Calculated properties

ordered Mg0.5Cd0.5S0.5Te0.375Se0.125 in I4/mmm was studied in HSE, where its D(E) averaged from about 0.4 eV below to about 0.4 eV above E_F equals 0.074 states/eV per atom.
Within PBEsol+DMFT, a B-for-C substitution in chromium titanium aluminum carbide in P63/mmc (1 out of 16) is found to have a largest paramagnetic-state d-shell local moment at long times of 0.824 μB and a largest equal-time local magnetic moment of any d shell of 2.086 μB.
The (010) surface of AgBi2S3F in P21/m (7.9 Å film) was studied in HSEsol+SOC, where its calculated minimum direct band gap equals 1.740 eV.
Within HSE, an As-for-Si substitution in wurtzite-stannite MgCu2SiS4 (1 out of 4) (remark: doubtful: it includes the strain energy of another functional's geometry) is found to have a substitutional energy of 3.05 eV.